Au3Rb3Sb2 (R-3m, no. 166) was studied in GW (G0W0 from r2SCAN), where its calculated electronic band gap equals 1.82 eV.